First-principles data

compound  space group  system  functional  remark  result
YZnGaO4  R3m  Al substituting for Zn, 1 in 4  MACE-MPA-0 (machine-learned potential)  -  energy of substitution -3.1 eV
orthorhombic WSeTe  No. 62  two-dimensional (2D) nanosheet, 1-layer  PBE+D3(BJ)  -  theoretical direct band gap 1.399 eV
monoclinic Ga₂Al₂NP₃  No. 6  -  DFT-PBE  -  theoretical energy gap between occupied and unoccupied states 0.000 eV
rhombohedral ScSbSeTe₂  No. 160  two-dimensional (2D) nanosheet, 2-layer-thick film  LAK  doubtful  E_vac − E_CBM 3.9 eV